Computed values

crystal; observed; functional; Néel temperature T_N [K]; T_ord (mean field) [K]; T_CW [K]; width of the magnon spectrum [meV]; fastest spin-wave speed [km s⁻¹]; minimum spin-wave velocity [km s⁻¹]
cubic Co3O4; Néel temperature 33 K, Curie-Weiss temperature -115 K (spinel); r2SCAN+U; 29; 62; -74; 16; 5.8; 3.7